DFT results

compound & system & functional & remark & barrier to reach the tetragonal phase [meV per formula unit] \\
\hline
polar orthorhombic (Pca21) HfO2 with Y on 12.5% of the cation sites and compensating vacancies on 3.12% of the O sites, with the dopants filling adjacent cation planes in turn, normal to the polar phase's b axis & free of stress, Hf28Y4O62 per cell, coherent 180° polarization switching through the tetragonal (t) phase & HSE06 on r2SCAN+rVV10 geometries & not checked against measurements; the tetragonal structure is distorted; the reversed state isn't stable & 54.8 \\
Hf0.5Zr0.5O2:Ba (Pca2₁, 3.12% cation-site substitution, 1.56% of O sites vacant for charge balance) & (111)-oriented film at -3% epitaxial strain, biaxial, one Zr16Hf15BaO63 special quasirandom structure, uniform switching through the t-phase & HSE06 on r2SCAN+rVV10 geometries & not checked against measurements; the tetragonal structure is distorted; the reversed state isn't stable & 11.2 \\